{"compound": "Ca2Rh", "space_group": "I4/mcm", "method": "HISS", "mean atomic volume [Å3/atom]": 26.1}
{"compound": "Ca8Bi3SbO2", "space_group": "Amm2", "method": "MACE-MPA-0 (machine-learned potential)", "mean atomic volume [Å3/atom]": 27.1}